We ran r2SCAN on Sb2Se2S (P21/m, #11) and found that its enthalpy of formation is -0.29 eV per atom.
When SiPN3 (P21, #4) is calculated with r2SCAN, the enthalpy of formation is -0.81 eV per atom.
We ran PBE on PdBa2Te2 (Ibam, #72) and found that its enthalpy of formation is -1.36 eV per atom.
We ran r2SCAN on Co2MnP (I-4, #82) and found that its enthalpy of formation is -0.38 eV per atom.
When AlZr2Si2 (Immm, #71) is calculated with r2SCAN, the enthalpy of formation is -0.79 eV per atom.
We ran PBE on ZrO2 (C2/m) and found that its enthalpy of formation is -3.38 eV per atom. As measured, ZrO2 (phase not stated) has a formation enthalpy of -1095 kJ/mol (298 K).
When AuAgCs2O2 (C2/m, #12) is calculated with r2SCAN, the enthalpy of formation is -0.88 eV per atom.
We ran HSE06 on Co2Sr2O5 (Amm2, #38) and found that its enthalpy of formation is -2.03 eV per atom.
When NiCuNa4S4 (P-1, #2) is calculated with r2SCAN, the enthalpy of formation is -0.91 eV per atom.
When NaLi3(SO4)2 (P-1) is calculated with HSE06, the enthalpy of formation is -1.93 eV per atom.
We ran r2SCAN on FeB-type TiSi and found that its enthalpy of formation is -0.80 eV per atom. Measurements on it find a formation enthalpy of -159 kJ/mol.
We ran PBE on PbSe (Cmcm, #63) and found that its enthalpy of formation is -0.52 eV per atom. Measurements on PbSe (Fm-3m) find a formation enthalpy of -100.3 kJ/mol, or -0.5198 eV/atom (single crystal, from cell data at 490-600 K, recalculated to 298.15 K, electrochemical cell).
When Mn2YCaO6 (P21/m, #11) is calculated with r2SCAN, the enthalpy of formation is -2.85 eV per atom.
We ran r2SCAN+rVV10 on Pb2AuCs3Ge2 (Pmmn, #59) and found that its enthalpy of formation is -0.32 eV per atom.
When SmRuSi (P4/nmm) is calculated with r2SCAN, the enthalpy of formation is -0.85 eV per atom.
We ran r2SCAN on RhRuTcO6 (P42nm) and found that its enthalpy of formation is -1.31 eV per atom.
We ran r2SCAN+rVV10 on PaCsS3 (R-3m, #166) and found that its enthalpy of formation is -1.80 eV per atom.
When HfCs2S3 (Cmcm, #63) is calculated with r2SCAN, the enthalpy of formation is -1.77 eV per atom.
When Os2Ta8V2O7 (Cmmm) is calculated with PBE, the enthalpy of formation is -1.50 eV per atom.
We ran r2SCAN+U on MoCrKF7 (Cm, #8) and found that its enthalpy of formation is -2.90 eV per atom.
When Na4MnOF4 (R3m) is calculated with r2SCAN+U, the enthalpy of formation is -2.74 eV per atom.
We ran r2SCAN+rVV10 on AgCu3I4 (P-43m) and found that its enthalpy of formation is -0.17 eV per atom.
We ran PBE on MoS2Cl3 (Immm) and found that its enthalpy of formation is -0.66 eV per atom.
When K4SeS2 (R-3m, #166) is calculated with r2SCAN+rVV10, the enthalpy of formation is -1.14 eV per atom.
We ran r2SCAN+rVV10 on TiKBr3 (P63/mmc, #194) and found that its enthalpy of formation is -1.61 eV per atom.
When AgTlF4 (I-4m2, #119) is calculated with r2SCAN+rVV10, the enthalpy of formation is -1.67 eV per atom.
We ran r2SCAN on Ti6In2N (P-3m1) and found that its enthalpy of formation is -0.66 eV per atom.
We ran r2SCANh on LaPb2Cl2F5 (Imm2, #44) and found that its enthalpy of formation is -2.98 eV per atom.
When Ti2Ni2Sr4O11 (I4/mmm, #139) is calculated with r2SCAN, the enthalpy of formation is -2.74 eV per atom.
We ran r2SCAN on RuSr2H6 (Fm-3m, #225) and found that its enthalpy of formation is -0.70 eV per atom.
When LuNaTe2 (Fd-3m, #227) is calculated with PBE, the enthalpy of formation is -1.25 eV per atom.
We ran r2SCAN on Cd2RhH (P4/mmm, #123) and found that its enthalpy of formation is -0.02 eV per atom.